Computed values

r2SCAN meta-GGA gives an O atom (neighbours In at 2.05 Å (which has 4 O), In at 2.21 Å (5 O), In at 2.22 Å (5 O); 3.24 Å from the defect) at an O vacancy (charge +1; the missing O was bonded to 1 In, 1 Ga and 1 Zn; nearest metals Ga at 1.9 Å, In at 2.1 Å, Zn at 2.7 Å, Zn at 2.8 Å and Zn at 3.4 Å) in low-density amorphous InGaZnO₄ (5.53 g/cm³) (remark: not checked against measurements; a learned potential made the glass; it may ionize in a larger cell; this form is never the stable one in HSE06) an A_iso(¹⁷O) of -37.4 MHz, a ¹⁷O HFC tensor principal value of least magnitude of -26.8 MHz, an intermediate-magnitude principal value of the ¹⁷O hyperfine tensor of -27.2 MHz and a ¹⁷O hyperfine principal value (largest in magnitude) of -58.1 MHz.